## (11-20) nickel(II) telluride surface (R3m, No. 160), thickness t = 20.7 Å
r²SCAN+rVV10+SOC results
density of states within about 0.2 eV of the Fermi level: 0.517 states/eV per atom

## (010) Hg3Zn2Se2Te3 surface (Cm, No. 8), thickness t = 6.5 Å
DFT (PBEsol) results
surface energy: 0.2 J/m2